DFT results

HSE06 predicts that Sn4Ge7Si (P3m1) (-2% biaxial strain in the (0001) plane) (remark: doubtful) has an E_strain of 9.101 meV per atom.

PET-MAD-S 1.6 (machine-learned potential) predicts that indium nitride (InN) (-1.6% strain applied along the [11-20] axis) has an E_strain of 1.894 meV per atom and a uniaxial stress (+ tensile, − compressive) of -2.486 GPa.

MACE-MPA-0 (machine-learned potential) gives Pd (-0.8% strain applied along the [111] axis) an E_strain of 0.596 meV per atom and a uniaxial stress (+ tensile, − compressive) of -1.544 GPa.

r2SCAN+D4 predicts that In3Ga2P2Sb3 (R3m) (+1% uniaxial strain along [0001], other dimensions held) has an E_strain of 1.016 meV per atom and a uniaxial stress (+ tensile, − compressive) of 1.129 GPa.

PBEsol gives rhombohedral Al₄C₃ (#166) (-1.2% strain applied along the [11-20] axis) an E_strain of 1.497 meV per atom and a uniaxial stress (+ tensile, − compressive) of -3.477 GPa.

rVV10 predicts that 2H-GaS (+1% strain applied along the [11-20] axis) has an E_strain of 0.656 meV per atom and a uniaxial stress (+ tensile, − compressive) of 0.936 GPa.

r2SCAN predicts that K3RbGe2As4 (Cm) (-2% uniaxial strain along [100]) has an E_strain of 1.302 meV per atom and a uniaxial stress (+ tensile, − compressive) of -0.654 GPa.

r2SCAN predicts that YScN2 (Pmmn) (-0.75% biaxial strain in the (001) plane) has an E_strain of 2.114 meV per atom and an average in-plane stress (σxx + σyy)/2 (tensile > 0) of -3.234 GPa.

PET-OMat-S (machine-learned potential) predicts that beryllium zinc selenide (Be₂ZnSe₃) (#9) (under biaxial strain of +2.4% in the (001) plane) has an E_strain of 10.36 meV per atom and an average in-plane stress (σxx + σyy)/2 (tensile > 0) of 3.436 GPa.

vdW-DF2 gives ordered MgS₀.₂₅Se₀.₇₅ (#221) (-1% strain applied along the [001] axis) an E_strain of 0.570 meV per atom and a uniaxial stress (+ tensile, − compressive) of -0.862 GPa.

LDA gives calcium telluride (CaTe) (#194) (+1% strain applied along the [1-100] axis) an E_strain of 0.517 meV per atom and a uniaxial stress (+ tensile, − compressive) of 0.561 GPa.

MACE-MPA-0 (machine-learned potential) gives α-TiPt (under biaxial strain of +2% in the (001) plane) an E_strain of 11.09 meV per atom and an average in-plane stress (σxx + σyy)/2 (tensile > 0) of 5.426 GPa.

rigid-ion Morse (force field) predicts that ZnTiO3 (P-1) (+2% biaxial strain in the (001) plane, other dimensions held) has an E_strain of 7.117 meV per atom and an average in-plane stress (σxx + σyy)/2 (tensile > 0) of 3.874 GPa.

GFN1-xTB (tight binding) gives SiN2 (Pa-3) (+1% uniaxial strain along [110]) an E_strain of 1.493 meV per atom and a uniaxial stress (+ tensile, − compressive) of 6.167 GPa.

PBEsol gives cadmium nitride (CdN₆) (#5) (+2.4% uniaxial deformation along [100], cell otherwise fixed) an E_strain of 1.126 meV per atom and a uniaxial stress (+ tensile, − compressive) of 1.011 GPa.

PBEsol predicts that tetragonal SrHfO₃ (#140) (under biaxial strain of +3% in the (100) plane) has an E_strain of 24.20 meV per atom and an average in-plane stress (σxx + σyy)/2 (tensile > 0) of 9.103 GPa.

SevenNet-l3i5 (machine-learned potential) predicts that Sn₂GeSi₉ (#156) (-1.2% strain applied along the [0001] axis) has an E_strain of 1.053 meV per atom and a uniaxial stress (+ tensile, − compressive) of -1.222 GPa.

rev-vdW-DF2 gives trigonal Se (#152) (under biaxial strain of -2% in the (10-10) plane) an E_strain of 3.883 meV per atom and an average in-plane stress (σxx + σyy)/2 (tensile > 0) of -1.184 GPa.

r2SCAN predicts that Cd₂GeSe₄ (#121) ((001) biaxial strain, ε∥ = +2.4%, ε⊥ = 0) has an E_strain of 6.060 meV per atom and an average in-plane stress (σxx + σyy)/2 (tensile > 0) of 1.352 GPa.

PET-OMat-S (machine-learned potential) predicts that Ge₅Si (#156) (-0.8% strain applied along the [0001] axis) has an E_strain of 0.620 meV per atom and a uniaxial stress (+ tensile, − compressive) of -1.056 GPa.

optPBE-vdW gives magnesium cadmium zinc oxide (MgCd₂Zn₂O₅) (#160) (under biaxial strain of +2% in the (10-10) plane) an E_strain of 5.274 meV per atom and an average in-plane stress (σxx + σyy)/2 (tensile > 0) of 3.063 GPa.

HSE06 gives Hg₄SSeTe₂ (#121) (+1.2% strain applied along the [110] axis) an E_strain of 0.506 meV per atom and a uniaxial stress (+ tensile, − compressive) of 0.526 GPa.

TM predicts that TaNbSi₂C₄ (#156) (under biaxial strain of -3% in the (10-10) plane) has an E_strain of 30.97 meV per atom and an average in-plane stress (σxx + σyy)/2 (tensile > 0) of -14.01 GPa.

r2SCAN predicts that CaZrGeO₅ (#15) ((001) biaxial strain, ε∥ = +1.6%, ε⊥ = 0) has an E_strain of 5.660 meV per atom and an average in-plane stress (σxx + σyy)/2 (tensile > 0) of 4.069 GPa.